Simulation summary

According to r²SCAN with spin-orbit coupling, half-Heusler TiNiSn has a split-off energy of the valence edge in r2SCAN of 0.027 eV, a spin splitting at the valence edge in r2SCAN of 0.000 meV, a spin splitting at the conduction edge in r2SCAN of 4 meV, a Rashba coefficient of the conduction edge in r2SCAN of 0.17 eV Å and a share of the conduction edge's spins on one axis in r2SCAN of 50 %.

According to r²SCAN with spin-orbit coupling, half-Heusler ZrIrSb has a split-off energy of the valence edge in r2SCAN of 0.634 eV, a spin splitting at the valence edge in r2SCAN of 1 meV, a spin splitting at the conduction edge in r2SCAN of 0.000 meV, a Rashba coefficient of the conduction edge in r2SCAN of 0.03 eV Å and a valley splitting of the valence edge in r2SCAN of 0.000 meV.

At the r²SCAN with spin-orbit coupling level, K3TeF in Pm-3m shows a split-off energy of the valence edge in r2SCAN of 0.695 eV, a spin splitting at the valence edge in r2SCAN of 0.000 meV, a Rashba coefficient of the valence edge in r2SCAN of 0.00 eV Å, a spin splitting at the conduction edge in r2SCAN of 0.000 meV and a Rashba coefficient of the conduction edge in r2SCAN of 0.00 eV Å.

At the r²SCAN with spin-orbit coupling level, rhombohedral LiScTe2 in R-3m, no. 166 shows a split-off energy of the valence edge in r2SCAN of 0.940 eV, a spin splitting at the valence edge in r2SCAN of 0.000 meV, a Rashba coefficient of the valence edge in r2SCAN of 0.00 eV Å, a spin splitting at the conduction edge in r2SCAN of 0.000 meV and a Rashba coefficient of the conduction edge in r2SCAN of 0.00 eV Å.

According to r²SCAN with spin-orbit coupling, MgBeSe2 in I-42d has a split-off energy of the valence edge in r2SCAN of 0.401 eV, a spin splitting at the valence edge in r2SCAN of 0.000 meV, a Rashba coefficient of the valence edge in r2SCAN of 0.04 eV Å, a spin splitting at the conduction edge in r2SCAN of 0.000 meV and a Rashba coefficient of the conduction edge in r2SCAN of 0.00 eV Å.

According to r²SCAN with spin-orbit coupling, half-Heusler HfPdSn has a split-off energy of the valence edge in r2SCAN of 0.001 eV, a spin splitting at the valence edge in r2SCAN of 37 meV, a spin splitting at the conduction edge in r2SCAN of 0.000 meV, a Rashba coefficient of the conduction edge in r2SCAN of 0.06 eV Å and a share of the conduction edge's spins on one axis in r2SCAN of 50 %.

At the r²SCAN with spin-orbit coupling level, ZnAl2Te4 in I-4 shows a split-off energy of the valence edge in r2SCAN of 0.807 eV, a spin splitting at the valence edge in r2SCAN of 0.000 meV, a Rashba coefficient of the valence edge in r2SCAN of 0.03 eV Å, a spin splitting at the conduction edge in r2SCAN of 4 meV and a Rashba coefficient of the conduction edge in r2SCAN of 0.18 eV Å.

According to r²SCAN with spin-orbit coupling, kesterite-type Cu2ZnSiTe4 has a split-off energy of the valence edge in r2SCAN of 0.552 eV, a spin splitting at the valence edge in r2SCAN of 1 meV, a Rashba coefficient of the valence edge in r2SCAN of 0.11 eV Å, a share of the valence edge's spins on one axis in r2SCAN of 50 % and an overall share of the valence edge's spins on one axis in r2SCAN of 50 %.

According to r²SCAN with spin-orbit coupling, trigonal SrAlSnH in P3m1, no. 156 has a split-off energy of the valence edge in r2SCAN of 0.368 eV, a spin splitting at the valence edge in r2SCAN of 0.000 meV, a Rashba coefficient of the valence edge in r2SCAN of 0.01 eV Å, a spin splitting at the conduction edge in r2SCAN of 1 meV and a Rashba coefficient of the conduction edge in r2SCAN of 0.11 eV Å.

At the r²SCAN with spin-orbit coupling level, YAlO3 in Pnma shows a split-off energy of the valence edge in r2SCAN of 0.065 eV, a spin splitting at the valence edge in r2SCAN of 0.000 meV, a Rashba coefficient of the valence edge in r2SCAN of 0.00 eV Å, a spin splitting at the conduction edge in r2SCAN of 0.000 meV and a Rashba coefficient of the conduction edge in r2SCAN of 0.00 eV Å.

At the r²SCAN with spin-orbit coupling level, rhombohedral ZnGaSbTe in R3m, no. 160 shows a split-off energy of the valence edge in r2SCAN of 0.710 eV, a spin splitting at the valence edge in r2SCAN of 0.000 meV, a Rashba coefficient of the valence edge in r2SCAN of 0.01 eV Å, a spin splitting at the conduction edge in r2SCAN of 10 meV and a Rashba coefficient of the conduction edge in r2SCAN of 0.87 eV Å.

According to r²SCAN with spin-orbit coupling, chalcopyrite AgInTe2 has a split-off energy of the valence edge in r2SCAN of 0.648 eV, a spin splitting at the valence edge in r2SCAN of 2 meV, a Rashba coefficient of the valence edge in r2SCAN of 0.22 eV Å, a share of the valence edge's spins on one axis in r2SCAN of 50 % and an overall share of the valence edge's spins on one axis in r2SCAN of 50 %.

According to r²SCAN with spin-orbit coupling, chalcopyrite LiGaSe2 has a split-off energy of the valence edge in r2SCAN of 0.393 eV, a spin splitting at the valence edge in r2SCAN of 5 meV, a Rashba coefficient of the valence edge in r2SCAN of 0.16 eV Å, a share of the valence edge's spins on one axis in r2SCAN of 50 % and a spin splitting at the conduction edge in r2SCAN of 0.000 meV.

At the r²SCAN with spin-orbit coupling level, LiAgGa2Te4 in I-4 shows a split-off energy of the valence edge in r2SCAN of 0.731 eV, a spin splitting at the valence edge in r2SCAN of 5 meV, a Rashba coefficient of the valence edge in r2SCAN of 0.26 eV Å, a share of the valence edge's spins on one axis in r2SCAN of 50 % and an overall share of the valence edge's spins on one axis in r2SCAN of 50 %.